PBEsol gives GaZnY (space group P6_3mc) an elastic constant C33 of 126.3 GPa, an elastic constant C44 of 78.91 GPa, a Voigt-Reuss-Hill Poisson ratio ν_VRH of 0.187, a polycrystalline longitudinal elastic wave velocity vl of 5.159 km/s, a transverse acoustic velocity vT in polycrystalline form of 3.201 km/s and a θD from elastic constants of 391.2 K.

r2SCAN predicts that Zn4BeMgTe6 (space group P3m1) has a cell volume per atom of 28 Å3/atom.

HSE06 predicts that AlCoTi (space group I4mm) (uniaxial strain ε = -0.5% along [001]) has a theoretical band gap of 0.0 eV.

PBEsol predicts that BaLuF5 (space group P4/mmm) has a bulk modulus of 97 GPa.

PBEsol predicts that hexagonal close-packed Pt has an electronic density of states near the Fermi level (within about 0.2 eV) of 1.855 states/eV per atom and an average electron speed at the Fermi level of 3.825 10⁵ m/s.

r2SCAN predicts that KICl2 (space group R-3m) (using the RbICl2 cell parameters) has a wavenumber of the lowest-lying optical phonon at the Brillouin zone centre (negative if imaginary) of 14.94 1/cm.

PET-OMAD-S (machine-learned potential) predicts that Ca2STe (space group R-3m) has a G_VRH of 32.26 GPa, a Young's modulus (Voigt–Reuss–Hill average) of 79.43 GPa, an elastic constant C11 of 89.05 GPa, an elastic constant C12 of 26.52 GPa, an elastic constant C13 of 32.23 GPa and an elastic constant C33 of 83.09 GPa.

r2SCAN gives ordered Hf0.5Zr0.5O2 (space group Cmmm) (biaxially strained by +1.5% in the (100) plane) an a of 6.801 Å, a lattice constant b of 6.961 Å, a cell parameter along the c axis of 3.281 Å, a theoretical density of 7.135 g/cm3, a mean NN distance of 2.093 Å and a distance from hafnium to the closest atom in its first coordination shell of 2.073 Å.

PBEsol predicts that InWTiC (space group P-6m2) has a resistivity ρ at 300 K of 39 μΩ cm.

DD-PBE0 predicts that NaAlAsH (space group P63mc) has a theoretical band gap of 3.1 eV.

HSEsol predicts that InYSc6O12 (space group R-3) has a bulk modulus of 186 GPa.

r2SCAN predicts that Cu2LiBa (space group R3m) has a heat of formation of 0.0 eV per atom.

LDA gives h-BN (space group P6_3/mmc) (+1% strain along the [11-20] axis, no transverse cell relaxation) an energy relative to the unstrained structure of 2.389 meV/atom and an axial stress under uniaxial loading (tensile positive) of 8.938 GPa.

PBEsol gives Li2BeSiTe4 (space group I-4) (remark: without LO-TO splitting) a top zone-centre optical mode of 458 1/cm.

PET-MAD-S 1.6 (machine-learned potential) gives Bi2Ca2Sr2S (space group I4/mmm) (uniaxial strain ε = -3% along [001]) a wavenumber of the lowest-lying optical phonon at the Brillouin zone centre (negative if imaginary) of 44.84 1/cm.

r2SCAN predicts that Hg4SeTe3 (space group Pm) has a theoretical density of 7.712 g/cm3, a mean NN distance of 2.760 Å, an a of 7.514 Å, a lattice constant b of 4.578 Å, a cell parameter along the c axis of 7.914 Å and a lattice angle β of the conventional cell of 90.04 °.

TM predicts that In5N3P2 (space group R3m) has an electronic density of states near the Fermi level (within about 0.2 eV) of 0.071 states/eV per atom.

PBEsol predicts that ordered CaAs0.25P2.75 (space group P1) (biaxially strained by +2% in the (100) plane) (remark: doubtful) has a static dielectric constant of 23.

r2SCAN+rVV10 predicts that InGeS3 (space group P-31m) has a reciprocal of the direction-averaged inverse hole effective mass of 0.547 mₑ.

r2SCAN predicts that ordered CdS0.6Te0.4 (space group I-4m2) has a theoretical density of 5.231 g/cm3, a mean NN distance of 2.642 Å, an a of 4.386 Å, a cell parameter along the c axis of 30.14 Å and a mean distance between the cadmium site and the 4 closest atoms of 2.666 Å.

CAM-B3LYP gives ScAg2BO4 (space group I-4) ([100]–[001] shear strain: +3.6%) a theoretical smallest valence-to-conduction band gap at the same k-point of 6.119 eV.

PBEsol gives Ca2Zn3CdSe4Te2 (space group P1) an electron band mass of 0.14 mₑ.

r2SCAN gives Tl2ZnCl2 (space group I4/mmm) a cell volume per atom of 37 Å3/atom.

HSE06 predicts that ZnPd5Hf (space group P4/mmm) (using the NbPd5Zn cell parameters) has a theoretical band gap of 0.0 eV.